| crystal | symmetry | case | theory | nearest-neighbour distance of F in the bulk, charge state -1 [angstrom] | Lowdin charge of F, bulk defect in charge state -1 [e] |
|---|---|---|---|---|---|
| cubic gallium arsenide (GaAs) | F-43m | F in an interstitial site at the As core of the perfect 60° dislocation, Burgers vector 1/2⟨110⟩, line along ⟨110⟩, glide plane (111), core structure: glide set, with a 5/7 ring and a single period, one defect per 16.0 Å of line | DFT (r2SCAN) | 2.30 | -0.52 |